Computed values

r²SCAN gives cleavage along the (100) plane of barium titanate (space group P4mm) (tetragonal perovskite structure, cut between atomic planes 1.99 Å apart, with Ti and O outermost on one side and Ba and O on the other) (remark: not checked against measurements; in r2SCAN the structure is unstable, or nearly so, even before it's strained) an ideal cleavage strength (rigid separation) of 18.2 GPa and a critical opening δc at peak cohesive stress of 0.45 Å.